At the r2SCAN meta-GGA level, La5In3O [I4/mcm] shows an ε2 at 0.5 eV excluding the intraband (Drude) term of 58, an ε2 at 0.75 eV excluding the intraband (Drude) term of 38, an ε2 at 1 eV excluding the intraband (Drude) term of 37, an ε2 at 1.25 eV excluding the intraband (Drude) term of 30, an ε2 at 1.5 eV excluding the intraband (Drude) term of 20 and an ε2 at 2 eV excluding the intraband (Drude) term of 15. According to r2SCAN meta-GGA, Ta4NiGa [P4/mcc] has an ε2 at 0.5 eV excluding the intraband (Drude) term of 60, an ε2 at 0.75 eV excluding the intraband (Drude) term of 45, an ε2 at 1 eV excluding the intraband (Drude) term of 41, an ε2 at 1.25 eV excluding the intraband (Drude) term of 32, an ε2 at 1.5 eV excluding the intraband (Drude) term of 30 and an ε2 at 2 eV excluding the intraband (Drude) term of 29. According to r²SCAN+rVV10, WO2I2 [P4/mmm] has an ε2 at 3 eV excluding the intraband (Drude) term of 1.9 and an ε2 at 5 eV excluding the intraband (Drude) term of 5.2. According to r2SCAN meta-GGA, Pr2AuP2O [C2/m] has an ε2 at 0.5 eV excluding the intraband (Drude) term of 3.8, an ε2 at 0.75 eV excluding the intraband (Drude) term of 8.3, an ε2 at 1 eV excluding the intraband (Drude) term of 4.9, an ε2 at 1.25 eV excluding the intraband (Drude) term of 3.9, an ε2 at 1.5 eV excluding the intraband (Drude) term of 6.8 and an ε2 at 2 eV excluding the intraband (Drude) term of 7.3. At the r2SCAN meta-GGA level, Zr4GaC2Sb [P-6m2] shows an ε2 at 3 eV excluding the intraband (Drude) term of 12 and an ε2 at 5 eV excluding the intraband (Drude) term of 10. According to r2SCAN meta-GGA, TiPd4Cu5 [P-1] has an ε2 at 0.5 eV excluding the intraband (Drude) term of 71, an ε2 at 0.75 eV excluding the intraband (Drude) term of 43, an ε2 at 1 eV excluding the intraband (Drude) term of 39, an ε2 at 1.25 eV excluding the intraband (Drude) term of 37, an ε2 at 1.5 eV excluding the intraband (Drude) term of 35 and an ε2 at 2 eV excluding the intraband (Drude) term of 36. According to r2SCAN meta-GGA, Ti2Nb2Ir [I4/mmm] has an ε2 at 3 eV excluding the intraband (Drude) term of 17 and an ε2 at 5 eV excluding the intraband (Drude) term of 14. According to r2SCAN meta-GGA, LaAgIn3 [C2/m] has an ε2 at 0.5 eV excluding the intraband (Drude) term of 72, an ε2 at 0.75 eV excluding the intraband (Drude) term of 59, an ε2 at 1 eV excluding the intraband (Drude) term of 53, an ε2 at 1.25 eV excluding the intraband (Drude) term of 42, an ε2 at 1.5 eV excluding the intraband (Drude) term of 34 and an ε2 at 2 eV excluding the intraband (Drude) term of 27. According to r2SCAN meta-GGA, Sc2NiZnC [P4/mmm] has an ε2 at 0.5 eV excluding the intraband (Drude) term of 59, an ε2 at 0.75 eV excluding the intraband (Drude) term of 26, an ε2 at 1 eV excluding the intraband (Drude) term of 14, an ε2 at 1.25 eV excluding the intraband (Drude) term of 11, an ε2 at 1.5 eV excluding the intraband (Drude) term of 11 and an ε2 at 2 eV excluding the intraband (Drude) term of 15. According to r2SCAN meta-GGA, RuRh5Al6 [Immm] has an ε2 at 0.5 eV excluding the intraband (Drude) term of 16, an ε2 at 0.75 eV excluding the intraband (Drude) term of 18, an ε2 at 1 eV excluding the intraband (Drude) term of 21, an ε2 at 1.25 eV excluding the intraband (Drude) term of 23, an ε2 at 1.5 eV excluding the intraband (Drude) term of 21 and an ε2 at 2 eV excluding the intraband (Drude) term of 17. According to r2SCAN meta-GGA, L21 ScPd2In has an ε2 at 3 eV excluding the intraband (Drude) term of 9.4 and an ε2 at 5 eV excluding the intraband (Drude) term of 9.5. According to r²SCAN+rVV10, Sr3Pt4Sb4 [Immm] has an ε2 at 0.5 eV excluding the intraband (Drude) term of 40, an ε2 at 0.75 eV excluding the intraband (Drude) term of 29, an ε2 at 1 eV excluding the intraband (Drude) term of 28, an ε2 at 1.25 eV excluding the intraband (Drude) term of 27, an ε2 at 1.5 eV excluding the intraband (Drude) term of 21 and an ε2 at 2 eV excluding the intraband (Drude) term of 12. At the r2SCAN meta-GGA level, Hf2Mn3Ni [R-3m] shows an ε2 at 0.5 eV excluding the intraband (Drude) term of 38, an ε2 at 0.75 eV excluding the intraband (Drude) term of 53, an ε2 at 1 eV excluding the intraband (Drude) term of 36, an ε2 at 1.25 eV excluding the intraband (Drude) term of 31, an ε2 at 1.5 eV excluding the intraband (Drude) term of 27 and an ε2 at 2 eV excluding the intraband (Drude) term of 27. According to r2SCAN meta-GGA, CaSi3 [I4/mmm] has an ε2 at 0.5 eV excluding the intraband (Drude) term of 119, an ε2 at 0.75 eV excluding the intraband (Drude) term of 51, an ε2 at 1 eV excluding the intraband (Drude) term of 35, an ε2 at 1.25 eV excluding the intraband (Drude) term of 28, an ε2 at 1.5 eV excluding the intraband (Drude) term of 26 and an ε2 at 2 eV excluding the intraband (Drude) term of 23. At the r2SCAN meta-GGA level, ZrTiAsP [P63mc] shows an ε2 at 3 eV excluding the intraband (Drude) term of 15 and an ε2 at 5 eV excluding the intraband (Drude) term of 8.8. According to r2SCAN meta-GGA, ScZr3Al2 [Pnma] has an ε2 at 3 eV excluding the intraband (Drude) term of 15 and an ε2 at 5 eV excluding the intraband (Drude) term of 7.3. According to r2SCAN meta-GGA, NiCuZn2 [P4/mmm] has an ε2 at 0.5 eV excluding the intraband (Drude) term of 32, an ε2 at 0.75 eV excluding the intraband (Drude) term of 9.7, an ε2 at 1 eV excluding the intraband (Drude) term of 6.9, an ε2 at 1.25 eV excluding the intraband (Drude) term of 7.0, an ε2 at 1.5 eV excluding the intraband (Drude) term of 6.3 and an ε2 at 2 eV excluding the intraband (Drude) term of 14. According to r2SCAN meta-GGA, ordered Ga0.75Al0.25 [I4/mmm] has an ε2 at 3 eV excluding the intraband (Drude) term of 4.0 and an ε2 at 5 eV excluding the intraband (Drude) term of 0.78. At the r2SCAN meta-GGA level, Y2MgCu [Cmcm] shows an ε2 at 3 eV excluding the intraband (Drude) term of 9.7 and an ε2 at 5 eV excluding the intraband (Drude) term of 5.4. At the r2SCAN meta-GGA level, Ta7V6 [R-3m] shows an ε2 at 0.5 eV excluding the intraband (Drude) term of 86, an ε2 at 0.75 eV excluding the intraband (Drude) term of 58, an ε2 at 1 eV excluding the intraband (Drude) term of 47, an ε2 at 1.25 eV excluding the intraband (Drude) term of 43, an ε2 at 1.5 eV excluding the intraband (Drude) term of 41 and an ε2 at 2 eV excluding the intraband (Drude) term of 33. At the r2SCAN meta-GGA level, InAlSn [F-43m] shows an ε2 at 3 eV excluding the intraband (Drude) term of 14 and an ε2 at 5 eV excluding the intraband (Drude) term of 2.9. At the r2SCAN meta-GGA level, CuIrS4 [P21/c] shows an ε2 at 0.5 eV excluding the intraband (Drude) term of 13, an ε2 at 0.75 eV excluding the intraband (Drude) term of 7.5, an ε2 at 1 eV excluding the intraband (Drude) term of 8.5, an ε2 at 1.25 eV excluding the intraband (Drude) term of 11, an ε2 at 1.5 eV excluding the intraband (Drude) term of 14 and an ε2 at 2 eV excluding the intraband (Drude) term of 12. According to r2SCAN meta-GGA, TbAg2Si2 [I4/mmm] has an ε2 at 0.5 eV excluding the intraband (Drude) term of 19, an ε2 at 0.75 eV excluding the intraband (Drude) term of 37, an ε2 at 1 eV excluding the intraband (Drude) term of 32, an ε2 at 1.25 eV excluding the intraband (Drude) term of 20, an ε2 at 1.5 eV excluding the intraband (Drude) term of 16 and an ε2 at 2 eV excluding the intraband (Drude) term of 15. According to r2SCAN meta-GGA, Ti2NiAl [P4/mmm] has an ε2 at 3 eV excluding the intraband (Drude) term of 18 and an ε2 at 5 eV excluding the intraband (Drude) term of 8.4.